cubic silver tantalate, lattice fixed to that of KTaO3 / GGA-PBEsol / mean distance to the closest neighbouring atom 2.160 Å / ⟨d_NN⟩ (Ag site, 12-fold coordination) 2.821 Å
NiAg (space group Cmmm) / GGA-PBE / average Fermi velocity 2.864 10⁵ m/s / maximum atom-resolved spin moment 0.399 μ_B
TiRh (space group Pm-3m), on the lattice of FeRh / r²SCAN / DOS within ~0.2 eV of E_F 1.231 states/eV per atom / average Fermi velocity 3.967 10⁵ m/s / C11 226.2 GPa / C12 346.0 GPa / C44 88.05 GPa
B2 HfRu (space group Pm-3m) / CHGNet 0.3.0 (machine-learned potential) (remark: without LO-TO splitting) / highest Γ-point phonon frequency 36 1/cm
Na2PF (space group P3), uniaxial [0001] strain of -1.5% / AM05 / DOS within ~0.4 eV of E_F 0.396 states/eV per atom
PtNi3Ge4 (space group R3) / MACE-MPA-0 (machine-learned potential) / formation enthalpy -0.20 eV per atom
smithsonite (ZnCO3) (space group R-3c), at 5 GPa / optB88-vdW / electron band mass 0.71 m0
CsPbClBr2 (space group P4/mmm) / GGA-PBE / lattice parameter along the a axis 6.021 Å / c 5.699 Å / ρ_calc 4.303 g/cm^3 / mean distance to the closest neighbouring atom 3.173 Å / distance from lead to the closest atom in its first coordination shell 2.849 Å / maximum first-shell bond length around lead 3.010 Å